When gaseous OsI2 (name: osmium diiodide) is calculated with binary-encounter-Bethe (BEB) theory on Hartree-Fock orbitals with an ωB97M-V threshold (remark: not checked against measurements; its ionization threshold is unsure; Hartree-Fock's electronic state may differ from DFT's), the peak total electron-impact ionization cross section is 15.0 Å² and the electron energy at the peak of the ionization cross section is 58 eV.

When gaseous W(C6H6) (name: (benzene)tungsten) is calculated with binary-encounter-Bethe (BEB) theory on Hartree-Fock orbitals with an ωB97M-V threshold (remark: not checked against measurements; Hartree-Fock's electronic state may differ from DFT's; a ground state's spin is unsure), the peak total electron-impact ionization cross section is 19.7 Å² and the electron energy at the peak of the ionization cross section is 66 eV.

We ran binary-encounter-Bethe (BEB) theory on Hartree-Fock orbitals with an ωB97M-V threshold on gaseous Ru(CO)3 (name: tricarbonylruthenium) (remark: not checked against measurements; Hartree-Fock's electronic state may differ from DFT's) and found that its peak total electron-impact ionization cross section is 13.4 Å² and its electron energy at the peak of the ionization cross section is 90 eV.

When gaseous SnMe(vinyl) (name: methyl(vinyl)tin) is calculated with binary-encounter-Bethe (BEB) theory on Hartree-Fock orbitals with an ωB97M-V threshold (remark: not checked against measurements), the peak total electron-impact ionization cross section is 12.6 Å² and the electron energy at the peak of the ionization cross section is 62 eV.